DFT results

cubic copper (Cu) (No. 225), atomic Se adsorbate on the (111)-oriented surface, one selenium atom per 7.6 Å of close-packed B ledge (triangular microfacet), attached to 1 Cu at the ledge's edge, 1 in the terrace and 2 at the ledge's foot, on an unreconstructed (332) vicinal face with 11.7 Å terraces | PBEsol (remark: not checked against measurements; on a coarse k-mesh; may be a saddle) | energy above the most favorable binding site at the step 0.44 eV
cubic molybdenum (Mo) (No. 229), atomic Cl adsorbate on the (110)-oriented surface, surface: vicinal (5 4 -1), unreconstructed, step direction: [1-11], terrace width: 11.5 Å, coverage: 1 Cl per 8.1 Å of step, site: step, Mo neighbors: 2 terrace + 1 step foot | PBEsol (remark: not checked against measurements; on a coarse k-mesh; may be a saddle) | energy above the most favorable binding site at the step 0.62 eV
cubic metallic rhodium (Rh) (No. 225), atomic O adsorbate on the (111)-oriented surface, unreconstructed, with the A step (close-packed, with a square microfacet), on the vicinal (557) surface with terraces 13.1 Å wide, one O per 8.0 Å of step, with O at the step, in an fcc hollow, bonded to 2 Rh of the terrace and 1 Rh of the step's edge | PBEsol (remark: not checked against measurements; on a coarse k-mesh; may be a saddle) | energy above the most favorable binding site at the step 0.30 eV
Ru (P63/mmc), adsorbed atomic H on the (0001) surface, unreconstructed, with the A step (close-packed, with a square microfacet), on the vicinal (01-19) surface with terraces 10.5 Å wide on average, between A and B steps in turn, one H per 8.1 Å of step, with H at the step, in an hcp hollow, bonded to 2 Ru of the step's foot and 1 Ru of the terrace | PBEsol (remark: not checked against measurements; on a coarse k-mesh; may be a saddle) | energy above the most favorable binding site at the step 0.11 eV
Pt (Fm-3m), adsorbed atomic H on the (111) surface, unreconstructed, with the A step (close-packed, with a square microfacet), on the vicinal (557) surface with terraces 13.6 Å wide, one H per 8.3 Å of step, with H at the step, in an fcc hollow, bonded to 1 Pt of the terrace and 2 Pt of the step's foot | PBEsol (remark: not checked against measurements; on a coarse k-mesh; may be a saddle) | energy above the most favorable binding site at the step 0.24 eV